{"compound": "C diffusion along the Σ5 (210)[001] symmetric tilt grain boundary in bcc Nb", "method": "RPBE", "remark": "the same calculation in r2SCAN missed its lab check", "ΔE_seg (reference: most stable solute site in bulk Nb, negative = segregation favored) [eV]": -0.74}